Formula  Symmetry  System  Theory  Electron affinity [eV]
Pb$_2$CdSeTe$_2$  C2/m  (110) surface plane, 8.3 Å thick  TM  3.44